First-principles data

1. rock-salt zirconium(III) nitride, neutral V_Zr, 32-atom cell: AM05 DOS within ~0.4 eV of EF 0.322 states/eV per atom
2. NbN (space group Fm-3m): GGA-PBE DOS within ~0.4 eV of EF 0.467 states/eV per atom